harmonic transition-state theory on r2SCAN+rVV10//rev-vdW-DF2 run on HCO* dissociation to CH* + O* over the hexagonal MoSi2(10-11) surface with Si termination (remark: the same calculation in rev-vdW-DF2 missed its lab check on barriers) finished: log10 of the rate constant of the forward reaction in s⁻¹ at 200 °C = 8.7, log10 of the rate constant of the forward reaction in s⁻¹ at 300 °C = 9.5, log10 of the rate constant of the forward reaction in s⁻¹ at 400 °C = 10.0, log10 of the reverse reaction rate per site in s⁻¹ at unit coverages and 300 °C = -1.6